{"compound": "SnZnN2", "space_group": "No. 187", "method": "PET-OMat-S (machine-learned potential)", "volume [Å³/atom]": 13.3}
{"compound": "Al2Sc2YN5", "space_group": "No. 12", "method": "revTPSS", "remark": "doubtful: it includes the strain energy of another functional's geometry", "energy of mixing from YSc4N5 and YAl4N5 in the C2/m structure [meV/atom]": 70.86}
{"compound": "NbWS2Se2", "space_group": "No. 156", "system": "neutral interstitial lithium (Li(i)), 24-atom cell", "method": "PBE+D3(BJ)", "largest shift of a host atom [Å]": 0.085}
{"compound": "1T-HfS2", "method": "PET-OMat-S+D3(BJ) (machine-learned potential)", "bulk modulus [GPa]": 42, "measured": "bulk modulus 31.9 GPa"}